GFN1-xTB (tight binding) gives AlB4N5 (R3m) a harmonic average of the effective mass of holes over crystal directions of 2.795 m0. r2SCAN+SOC predicts that the Nb-W-Pt compound NbW2Pt3 (No. 123) has a density of states within about 0.2 eV of the Fermi energy of 0.674 states/eV per atom. PBEsol predicts that MoGaN2 (P3m1) has an incompressibility of 220 GPa. PBEsol+D3(BJ) predicts that Mg3ZnS4 (R-3m) has an average volume per atom of 16.6 Å³ per atom. r2SCAN gives Na4AlInI6 (sodium aluminum indium iodide) (No. 12) a one-third of the trace of the high-frequency dielectric tensor of 4.581 and a directionally averaged long-wavelength refractive index of 2.140. r2SCAN predicts that Ni2InSn (Cmcm) has a calculated band-gap energy of 0.00 eV. rVV10 predicts that HfZrS3Te (No. 156) (+1.5% biaxial strain parallel to (0001), zero out-of-plane strain) has a density of states within about 0.2 eV of the Fermi energy of 0.236 states/eV per atom, a strain energy of 4.186 meV atom⁻¹ and an average in-plane stress (tensile positive) of 1.844 GPa. PBEsol gives the Cr-Mn compound Cr2Mn (No. 63) ((010) biaxial strain, ε = -0.8%) a calculated band-gap energy of 0.00 eV. r2SCAN gives Cd2Zn3S4Se (No. 160) an average volume per atom of 22.4 Å³ per atom. SG4 predicts that SrPdP (strontium palladium phosphide) (No. 109) ([100] axis strained uniaxially by -1.5%) has an average volume per atom of 20.9 Å³ per atom. PBEsol predicts that cubic titanium disulfide (+6.75% [110]/[001] shear strain) (remark: without LO-TO splitting) has a top zone-centre optical mode of 389 1/cm. SevenNet-l3i5 (machine-learned potential) gives RbZn2BO3Br2 (No. 155) a modulus of rigidity (Hill average) of 11.06 GPa, a Young's modulus (Voigt–Reuss–Hill average) of 29.17 GPa, a single-crystal elastic constant C11 of 74.63 GPa, a single-crystal elastic constant C12 of 31.07 GPa, a single-crystal elastic constant C13 of 14.98 GPa and a single-crystal elastic constant C33 of 21.96 GPa. PBEsol predicts that Lu6CoO12 (lutetium cobalt oxide) (No. 148) has a formation enthalpy of -2.95 eV per atom. r2SCAN predicts that the In-Sn compound InSn (No. 123) has a density of states within about 0.2 eV of the Fermi energy of 0.539 states/eV per atom, an intraband plasma frequency ωp (isotropic average) of 9.798 eV, an intraband plasma frequency ωp (E ∥ ab) of 10.17 eV, a c-axis Drude plasma frequency of 9.010 eV, a direction-averaged ρλ of 7.501 10⁻¹⁶ Ω m² and a ρ0λ within the basal plane of 7.070 10⁻¹⁶ Ω m². HSE06 predicts that LiScRhAs (F-43m) (on the lattice of LiScRhSb) has a calculated minimum direct energy gap of 0.206 eV. HSE06 predicts that SrMgIn4Pd2 (Immm) has a density of states within about 0.2 eV of the Fermi energy of 0.334 states/eV per atom.